## Y$_{2}$LuAlO (P4/mmm, No. 123), at 10 GPa
PBEsol results
calculated E$_{gap}$: 0.0 eV

## HfZrMoN$_{2}$ (R3m, No. 160)
r2SCAN results
crystallographic density D$_{x}$: 10.02 g/cm³
avg. NN distance r$_{NN}$: 2.203 angstrom
unit-cell parameter a: 3.169 angstrom
lattice constant c: 22.49 angstrom
average of the 3 shortest interatomic distances from the Mo site: 2.133 angstrom

## Sr$_{2}$Ir$_{3}$Cu (R$\bar{3}$m, No. 166)
PBEsol results
calculated E$_{gap}$: 0.0 eV

## CeZrPd2Sb2 (C2/m)
PBEsol results
shortest Pd–neighbor distance in the first coordination shell: 2.680 angstrom
longest Pd bond length in the first coordination shell: 2.929 angstrom

## GaRhF6 (R-3), on the lattice of InRhF6
r2SCAN results
static ε$_{r}$: 6

## δ-NbNi$_{3}$, +1% uniaxial strain along [010]
PBEsol results
DOS near E$_{F}$ (about ±0.2 eV): 0.665 states/eV per atom
E$_{strain}$: 1.146 meV atom⁻¹
uniaxial stress (tension positive): 2.978 GPa

## SnSi$_{5}$C$_{6}$ (P3m1, No. 156)
HSE06 results
calculated E$_{gap}$: 1.6 eV

## YRuCoB2 (I-4m2)
HSE06 results
DOS near E$_{F}$ (about ±0.4 eV): 0.171 states/eV per atom
highest Γ-point phonon frequency of the simulation cell: 765.5 1/cm

## Cd$_{2}$Zn$_{3}$S$_{2}$Se$_{3}$ (Imm2, No. 44), +1.5% biaxial strain in the (001) plane
r2SCAN results
unit-cell parameter a: 4.091 angstrom
unit cell dimension b: 4.109 angstrom
lattice constant c: 28.43 angstrom
crystallographic density D$_{x}$: 5.016 g/cm³
avg. NN distance r$_{NN}$: 2.473 angstrom
shortest Se–neighbor distance in the first coordination shell: 2.466 angstrom

## CaAlGaTe$_{4}$ (Ama2, No. 40)
PBEsol results
effective mass of electrons: 0.24 mₑ

## SiC (P$\bar{6}$m2, No. 187), -2% uniaxial strain along [0001]
rev-vdW-DF2 results
calculated direct band gap: 1.771 eV
experiment: unstrained SiC (cubic, F-43m): smallest direct gap 6.0 eV (300 K)

## Mg$_{4}$SSe$_{2}$Te (P$\bar{4}$m2, No. 115)
PET-OMAD-S (machine-learned potential) results
remark: without LO-TO splitting
highest-frequency Γ mode without LO–TO splitting: 324 1/cm